Calculated properties

| compound | symmetry | theory | result |
|---|---|---|---|
| Sr2ZnIn | P4/mmm | r2SCAN | imaginary part of the interband dielectric function at 3 eV 4.5; imaginary part of the interband dielectric function at 5 eV 5.3 |
| TiAl28 | I-43m | r2SCAN | calculated bandgap 0.00 eV |
| Ba8PdPtAg2 | P2/m | r2SCAN | bulk elastic modulus 16 GPa |
| Ti2Pd3Au6 | C2/m | r2SCAN | small-sphere absorption in water over the 400–700 nm range 8.7 μm²/μm³; small-sphere absorption in water over the 700–1350 nm range 4.4 μm²/μm³ |
| BiScSbO6 | P-31c | r2SCAN | mean atoms-in-molecules (AIM) basin volume for Bi 15.8 Å3; mean atoms-in-molecules (AIM) basin volume for Sc 8.3 Å3; mean atoms-in-molecules (AIM) basin volume for Sb 9.0 Å3; mean atoms-in-molecules (AIM) basin volume for O 13.9 Å3 |
| LaBSe3 | P21/c | r2SCAN | mean atoms-in-molecules (AIM) basin volume for La 22.1 Å3; mean atoms-in-molecules (AIM) basin volume for B 6.8 Å3; mean atoms-in-molecules (AIM) basin volume for Se 30.5 Å3 |
| TiNi5Sb | P4/mmm | r2SCAN | reflectivity at 450 nm 61 %; reflectivity at 550 nm 67 %; reflectivity at 633 nm 69 %; reflectivity at 650 nm 70 % |
| Zn2Sn2Sb3As | C2 | r2SCAN+rVV10 | mean Bader charge on zinc atoms 0.39 e; mean Bader charge on tin atoms 0.47 e; mean Bader charge on antimony atoms -0.35 e; mean Bader charge on arsenic atoms -0.67 e |
| Ti8CN4 | R-3m | r2SCAN | absorptive part ε_2 of the interband dielectric function averaged from 800 to 2500 nm 35 |
| Cu4InGa | C2/m | r2SCAN | mean atoms-in-molecules (AIM) basin volume for Cu 13.1 Å3; mean atoms-in-molecules (AIM) basin volume for In 17.7 Å3; mean atoms-in-molecules (AIM) basin volume for Ga 15.3 Å3 |
| Ca2ZrRh4As3 | P-4m2 | r2SCAN | number of electrons in occupied 4d states per Zr atom 3.0; band center ε_4d − E_F of occupied Zr states -2.92 eV; number of electrons in occupied 4d states per Rh atom 8.4; band center ε_4d − E_F of occupied Rh states -2.86 eV; number of electrons in occupied 4s states per As atom 1.6; band center ε_4s − E_F of occupied As states -12.10 eV |
| LaRhGa2 | Cmmm | r2SCAN | reflectivity at 450 nm 45 %; reflectivity at 550 nm 48 %; reflectivity at 633 nm 57 %; reflectivity at 650 nm 59 % |